DFT results

r2SCAN run on TaRhSi (space group #62), Ag_Rh, 12.5% Ag doping finished: average DOS within approximately ±0.4 eV of the Fermi level = 0.358 states/eV per atom
r2SCAN run on PdAu3 (space group P63/mmc), Li substituting for Pd, 1 in 6 finished: average DOS within approximately ±0.4 eV of the Fermi level = 0.309 states/eV per atom